First-principles data

r2SCAN meta-GGA run on YNbAsO in P4/nmm finished: NN Y–O separation = 2.25 Å, NN Nb–As separation = 2.66 Å
HSE06 hybrid DFT run on rhombohedral Te2Se in R3m finished: calculated bandgap = 0.8 eV
r2SCAN meta-GGA run on hexagonal SnZnSc in P63/mmc finished: average Bader volume of Sc = 12.7 Å3, average Bader volume of Zn = 18.0 Å3, average Bader volume of Sn = 31.1 Å3
r2SCAN meta-GGA run on monoclinic SnMn2S4 in P2/m finished: calculated fundamental gap including spin–orbit effects = 0.00 eV
r2SCAN meta-GGA run on Sc2Pt2CuZn in Ibam finished: ε″ (interband, 3 eV) = 13, ε″ (interband, 5 eV) = 8.6
r2SCAN meta-GGA run on La2PdAu3 in Pmm2 finished: plasma energy ħω_p = 4.32 eV, root-mean-square Fermi velocity = 5.21 ×10⁵ m/s, resistivity–mean free path product (ρλ) = 14.7 ×10⁻¹⁶ Ω m², ωp,min = 3.76 eV, plasma frequency along the direction where it is highest = 4.77 eV, ρλ product along the best axis = 12.4 ×10⁻¹⁶ Ω m²
r2SCAN meta-GGA run on tetragonal Zr3Ac2K2O10 in I4/mmm finished: NN Zr–O separation = 1.91 Å, NN Ac–O separation = 2.65 Å, NN K–O separation = 2.66 Å
r2SCAN+rVV10 run on orthorhombic BeGeBr4 in Cmcm finished: NN Be–Br separation = 2.14 Å, NN Ge–Br separation = 2.55 Å
r2SCAN meta-GGA run on orthorhombic Ca3H5Cl in Cmcm finished: energy above the hull (EAH) = 26 meV per atom, crystal binding energy relative to isolated atoms = 3.15 eV per atom, calculated density = 2.16 g/cm3
r2SCAN+rVV10 run on rhombohedral tetracesium lead hexabromide finished: mh* (ab plane) = 6.0 mₑ, hole effective mass along c = 12 mₑ
r2SCAN+rVV10 run on triclinic C3H7O8Yb in P-1 finished: stiffness coefficient c11 = 160 GPa, stiffness coefficient c12 = 10.8 GPa, stiffness coefficient c13 = 30.5 GPa, stiffness coefficient c22 = 28.5 GPa, stiffness coefficient c23 = 14.0 GPa, stiffness coefficient c33 = 39.2 GPa
r2SCAN meta-GGA run on rhombohedral BaSiF6 (barium silicofluoride) in R-3m finished: electron band mass = 0.51 mₑ